formula & space group & functional & Drude plasma energy ħΩ_p [eV] & vF,rms [×10⁵ m/s] & electrical resistivity times electron MFP [×10⁻¹⁶ Ω m²] & minimum plasma frequency [eV] & ħω_p (max) [eV] & product of bulk resistivity and mean free path (ρ0λ) along the optimal axis [×10⁻¹⁶ Ω m²] \\
\hline
AlGaCu₄TiSc & P4/mmm & r²SCAN & 4.28 & 6.32 & 17.4 & 4.26 & 4.33 & 17.3 \\